Computed values

Crystal	Symmetry	System	Method	Result
tetragonal Mg₄VO₅	No. 87	up-up-down spin configuration	r²SCAN	net magnetic moment μ 0.1 μB/atom
tetragonal Cs₂NiH₅	No. 123	-	r²SCAN	bulk elastic modulus 20 GPa
ZrTi2GeO8	Cm	at 10 GPa	r²SCAN	maximum first-shell bond length around oxygen 2.428 Å; volume change -4.657 %
orthorhombic Ag₂CdSnSe₂Te₂	No. 40	-	PET-OMat-S (machine-learned potential)	mean atomic volume 32 Å3/atom